DFT results

IrAl3 (1 0 0) (space group P42/mnm), film 9.8 angstroms in thickness by PBEsol → work function 4.50 eV
NiAu2Zn2, (001) thin film, thickness t ≈ 11 Å (ordered-cell indices), Li substitution at the outermost Zn sites by PBEsol → work function 3.31 eV
NbRhAu (1 1 0) (space group I4mm), film 11.9 angstroms in thickness by MGGAC → work function 4.90 eV
Cu3Si (1 1 1) (space group Pm-3m), film 4.2 angstroms in thickness by r2SCAN → work function 4.69 eV
Ba6PN2 (0 1 0) (space group C2/m), film 8.2 angstroms in thickness by TM → work function 2.19 eV
NiAuIn2 (11-20) (space group P-3m1), film 8.3 angstroms in thickness by PBEsol → work function 4.32 eV
Mo3MnAl2C2 (11-20) (space group P3m1), film 4.4 angstroms in thickness by PBEsol → work function 4.15 eV
MgCu4P2 (0 0 1) (space group P42/mnm), film 9.3 angstroms in thickness by vdW-DF-C09 → work function 4.85 eV